Calculated properties

At the PBEsol level, the step along [011] on the (100) surface of Ni (Fm-3m) (unreconstructed, one layer high, from the vicinal (5 -1 1) surface with terraces 6.1 Å wide) shows a drop in ledge energy per repeat length on geometry optimization of 37 meV, a number of extra broken bonds per step period relative to the terraces (2.94 Å cutoff) of 1, a translational period parallel to the ledge of 2.45 Å and a height difference between adjacent terraces of 1.73 Å.